Computed values

Compound, Symmetry, Case, Functional, Result
InAl₂Ga₂BP₆, Cm, -, HSE, energy of formation -0.38 eV per atom
Pt₃Sn(0001), P6₃/mmc, 9.2 Å thick, HSE12s, work function 5.29 eV
Ba2Pt3, Cmce, "(110) surface, 9.7 Å film", r²SCAN, surface energy 0.91 J/m²
TiGa(0 0 1), I4₁/amd, 14.4 Å thick, GGA-PBEsol, work function 3.74 eV
PbSnSe₂, Cmmm, -, r²SCAN, lattice constant a 8.623 Å; lattice constant b 17.21 Å; lattice constant c 6.122 Å; density 7.074 g/cm³; mean distance to the nearest neighbour 3.022 Å; shortest distance between two atoms 3.004 Å
La3Pd4Zn4, C2/m, "Ga substituting for Zn, 1 in 12", HSE, density of states within about 0.4 eV of the Fermi level 0.455 states/eV per atom
PtPS(0 0 1), P2₁3, 5.8 Å thick, GGA-PBEsol, work function 4.93 eV
InGa₂P₃, Pm, "Te on the P site (site 6 of 6), substituted fraction x = 1/12", r²SCAN, lattice constant a 6.969 Å; lattice constant b 3.997 Å; lattice constant c 9.859 Å; mean distance from the doped site to its 4 nearest neighbours 2.749 Å; change in volume per atom 3.991 %